Calculated properties

Cl/GaN(101̄0) with 4.1 Cl atoms nm⁻² adsorbed on the originally clean surface, reaction HCl(g) → Cl(surface) + 1/2 H2(g), lateral cell area of 0.99 nm² | RPBE//r2SCAN+rVV10 (remark: not checked against measurements) | avg. reaction energy, zero to current coverage -0.19 eV
quartz (SiO₂) (No. 154), Zr_Si-S_O associate, charge -1, spin 1/2, about C1 symmetry, nucleus: O with 2 Si at 1.60 to 1.63 Å, 3.64 Å from the atom with the most spin | DD-PBE0 on HSE06 geometries | a_iso(¹⁷O) -23.7 MHz | A_dip(¹⁷O) (A∥ = A_iso + 2A_dip) -1.37 MHz | quadrupolar coupling constant χ of oxygen-17 -5.30 MHz | atomic spin population (Voronoi partitioning) 0.036 electrons
an O vacancy with added N near the interface of amorphous HfO2 on amorphous InGaZn4O7, 0.2 Å into the amorphous HfO2 from interface 1 | TASK (remark: one site in one model; a metastable level in HSE06; includes a wider rearrangement of the stack; the same calculation in HSE06 missed its lab check) | thermodynamic charge-state transition energy (+4/+3) measured from the valence band top of amorphous InGaZn₄O₇ 0.51 eV | thermodynamic charge-state transition energy (+3/+2) measured from the valence band top of amorphous InGaZn₄O₇ 0.84 eV
insertion Nb(CH₃)₃Cl₂(g) + SiCl₂(g) → Nb(SiCl₃)(CH₃)₃Cl(g) | ωB97X-D3(BJ) | Hirshfeld charge of the niobium atom in the product 0.69 e | Hirshfeld charge of the silicon atom in the product 0.19 e
amorphous In-Zn oxide (In:Zn = 2:1), O atom (bonded to 3 In and 1 Zn; 2.87 Å from the defect) at an O vacancy (charge +2; the missing O was bonded to 4 In; nearest metals In at 2.3 Å, In at 2.4 Å, In at 2.5 Å, In at 2.8 Å and Zn at 3.4 Å) | HSE06 on r2SCAN geometries (remark: such values missed their lab check; a learned potential made the glass) | C_Q(¹⁷O) -3.76 MHz
bare Ta(110) surface, ordered monolayer of the phosphonic acid C12H24F3O3P (R-PO(OH)2 → RPO3H* + ½ H2, R = 12,12,12-trifluorododecyl), 3.72 × 10¹⁴ molecules/cm², 2 per cell | r2SCAN+rVV10 on rev-vdW-DF2 geometries (remark: this kind of calculation missed its lab check; such changes were mostly too negative) | change in work function after coating (Δφ) -1.07 eV
Hf on Si's site near the interface of HfO2 on Si(001), 2.7 Å into the Si from interface 2, the lower (001) face of Si against HfO2, at a site bonded to 4 Si | r²SCAN (remark: one site in one model; not converged with the cell's size) | effective correlation energy U (negative for negative-U behavior), charge state 0 1.25 eV
a Ga dangling bond (backed by three As) near the interface of Al2O3 on In0.5Ga0.5As(110), 1.2 Å into the In0.5Ga0.5As from interface 1, the upper (110) face of In0.5Ga0.5As against Al2O3, total charge 0, reaction: Ga• + H2O → Ga-OH + H | r2SCAN + transition-state theory with a kT/h prefactor (remark: one path at one site in one model; the released atom ends up bonded, not free; a carrier stays in the bands, so the reacting atoms have another charge; not checked against measurements) | log10 of the ZPE-corrected reverse rate constant in s⁻¹ at 125 °C 0.3 | log10 of the ZPE-corrected reverse rate constant in s⁻¹ at 400 °C 5.7
MgO (Fm-3m), S on O's site, charge +3, spin 1/2, about C1 symmetry, nucleus: Mg with 5 O at 1.91 to 2.17 Å and 1 S at 2.35 Å, 2.35 Å from the atom with the most spin | PBEsol on HSE06 geometries (remark: this charge is never the stable one) | ²⁵Mg nuclear quadrupole coupling constant -4.42 MHz | atomic spin population (Voronoi partitioning) 0.012 electrons
encounter complex in the gas-phase protolytic reaction of ReCl₅ with CH₃OH yielding Re(CH₃O)Cl₄ and HCl, triplet electronic state | ωB97X-V | hydrogen–chlorine distance for the bond that the reaction forms 2.58 Å | Mayer bond order (MBO) of the H–Cl bond created during the reaction 0.03
the reaction Ni(cyclo[C(CHCH3)CHCHCHCH])(EtCp)* → Ni(EtCp)* + cyclo[C(CHCH3)CHCHCHCH]* on Ni/Si-terminated NiSi(010) (axes b < a < c) | optB88-vdW//rev-vdW-DF2 (remark: this method puts whole depositions too far uphill; an adsorbate's ring lies on the surface, and has nearly left its metal) | reaction energy at infinite separation of the adsorbed species -1.47 eV
clean W(110) surface, C atom (bonded to 3 C, and to W of the surface) of intact adsorbed Pt(MeCp)Me3, adsorbate coverage of 0.88 per nm² | RPBE ΔSCF on r2SCAN+rVV10 geometries (remark: its lab check passed, but had no case like this; partly dissociated, with a bond stretched by over 18%; at best metastable, as a reacted form is lower) | C 1s binding energy (referenced to the Fermi level, calibrated to one measured line) 284.61 eV
H interstitial in an amorphous In-Ga mixed oxide (In:Ga = 1:2 by moles of metal), S6 (180-atom structural model) | HSE06 (relaxed in HSE06) + transition-state theory with r2SCAN prefactors (remark: a learned potential made the glass; the activation energy is too high, to judge by measurements) | lg(D_0 / cm² s⁻¹), charge state +1, Arrhenius fit over 100–400 °C -1.9
low-density a-InGaZnO₄ model with ρ = 4.75 g·cm⁻³, O atom (of a hydroxyl; neighbours Ga at 2.05 Å (which has 5 O), Zn at 2.15 Å (4 O), In at 2.33 Å (5 O); H at 0.972 Å; 0.97 Å from the defect) at interstitial H (charge +1; as a hydroxyl; nearest metals Ga at 2.4 Å, Zn at 2.6 Å, In at 2.7 Å, Ga at 3.2 Å and Zn at 3.3 Å) | r2SCAN with half a core hole (remark: such values missed their lab check; a learned potential made the glass; includes a lasting rearrangement of the glass) | change in oxygen K-edge X-ray absorption onset energy from that of the same atom without the defect 2.39 eV | O K-edge XAS centroid shift vs. the same atom in the defect-free structure 1.47 eV
non-crystalline In₂O₃, O atom (of a hydroxyl; neighbours In at 2.23 Å (which has 7 O), In at 2.24 Å (6 O), In at 2.52 Å (5 O); H at 0.967 Å; 0.97 Å from the defect) at interstitial H (charge -1; as a hydroxyl; nearest metals In at 2.5 Å, In at 2.7 Å, In at 2.9 Å, In at 2.9 Å and In at 3.1 Å) | r2SCAN ΔSCF (remark: a learned potential made the glass; the structure isn't a minimum in HSE06; it may ionize in a larger cell; metals trap two of the electrons, and in HSE06 such forms are almost never as stable as charge +1; without the cell's charged background, about 0.2 eV higher per unit of positive charge) | O 1s binding energy relative to the average for oxygen in the defect-free film 1.08 eV
AlN(101̄0) with a single OH on each outermost Al and a single H on each outermost N, recoil ejection of Al from the surface, outward normal impulse on the aluminum atom, bound to the surface via 4 nitrogen neighbors and recessed 3.09 Å from the highest atom, recoil energy 24.74 eV, one trajectory in a 0.93 nm² cell at 0 K | r2SCAN molecular dynamics | instantaneous E_k of Al in the surface-normal direction at 97.39 fs 1.31 eV | instantaneous E_k of Al in the surface-normal direction at 113.34 fs 1.15 eV
amorphous phase of In-Ga-Zn-O with 1:3:2 cation stoichiometry, O atom (bonded to 2 Ga and 2 Zn; to 1 Ga and 2 Zn without the defect; 3.88 Å from the defect) at interstitial H (charge -1; as a hydroxyl; nearest metals Ga at 2.5 Å, Zn at 2.5 Å, Zn at 2.6 Å, Ga at 2.7 Å and In at 2.9 Å) | r²SCAN (remark: not checked against measurements; a learned potential made the glass; metals trap two of the electrons, and in HSE06 such forms are almost never as stable as charge +1; includes a lasting rearrangement of the glass; without the cell's charged background, about 0.2 eV higher per unit of positive charge; with the core hole its sign may differ) | initial-state contribution to the O 1s binding energy shift from the average over O atoms in the defect-free film 0.83 eV | defect-induced initial-state shift in the O 1s binding energy of the same atom 0.53 eV
gaseous c-C4F8O, name: octafluorotetrahydrofuran | binary-encounter-Bethe (BEB) theory on G0W0 levels//ωB97X-D3(BJ) (remark: not checked against measurements) | Maxwell-averaged electron ionisation rate coefficient ⟨σv⟩ at T_e = 2 eV 3e-17 m³/s | Maxwell-averaged electron ionisation rate coefficient ⟨σv⟩ at T_e = 3 eV 5.3e-16 m³/s | Maxwell-averaged electron ionisation rate coefficient ⟨σv⟩ at T_e = 5 eV 6.6e-15 m³/s | Maxwell-averaged electron ionisation rate coefficient ⟨σv⟩ at T_e = 10 eV 5.8e-14 m³/s
antipolar orthorhombic (Pbca) Hf₀.₅Zr₀.₅O₂ doped with 3.12 cat.% Ba, charge-compensated by oxygen vacancies on 1.56% of the O sites, coherent with the (111) plane of the polar phase at +2% biaxial strain, in its own most stable orientation, one SQS supercell (Zr₁₆Hf₁₅BaO₆₃) | r2SCAN+rVV10 | mean Bader net atomic charge on barium 1.55 e | mean Bader net atomic charge on hafnium 2.73 e | mean Bader net atomic charge on zirconium 2.69 e | mean Bader net atomic charge on oxygen -1.36 e
amorphous phase of In-Ga-Zn-O with 4:1:1 cation stoichiometry, O atom (bonded to 2 In and 2 Ga; 2.57 Å from the defect) at an O vacancy holding one H (charge +1; as H on metal; the missing O was bonded to 3 In; nearest metals In at 2.1 Å, In at 2.3 Å, In at 2.5 Å, In at 3.1 Å and In at 3.2 Å) | LAK on r2SCAN geometries (remark: such values missed their lab check; a learned potential made the glass) | C_Q(¹⁷O) -3.11 MHz
polar orthorhombic HfO₂ (No. 29), Hᵢ-N_O associate, charge +1, spin 1/2, on the O site with 3 Hf at a mean 2.10 Å, about C1 symmetry, nucleus: N with 1 H at 1.02 Å and 3 Hf at 2.13 to 2.49 Å, part of the defect and with the most spin | r2SCAN on HSE06 geometries (remark: this charge is never the stable one; the electron may be partly the host's own; the sign means little, as η is near 1) | e²Qq/h (¹⁴N) -4.32 MHz
Si DB backed by three Si atoms near the Si(001)/SiO₂ interface, interface model 3, 0.8 Å into the Si from interface 2, total charge 0, reaction: Si• + HF → Si-F + H | r2SCAN+rVV10 (remark: one path at one site in one model; not checked against measurements) | reaction energy at infinite separation of reactants and products 0.27 eV
Ti2AlN (P63/mmc), Hf migration by the vacancy mechanism, on Al's site, paired with a vacancy of Al | RPBE on r2SCAN geometries (remark: not checked against measurements; an upper bound; activation energies built on it missed their lab check) | in-plane migration barrier, (001) plane 0.77 eV | energy of the highest solute–vacancy exchange transition state above the lowest-energy solute–vacancy pair 0.54 eV
substitutional N on an O site near the amorphous Al₂O₃/amorphous In₃GaZn₂O₈ interface, d = 0.1 Å from interface 1 into a-In₃GaZn₂O₈, first shell 1 Al / 1 Ga / 1 In | TASK (remark: one site in one model; a metastable level in HSE06; the glass itself may hold the carrier; the same calculation in HSE06 missed its lab check) | thermodynamic charge-state transition energy (0/-1) measured from the valence band top of amorphous In₃GaZn₂O₈ 0.70 eV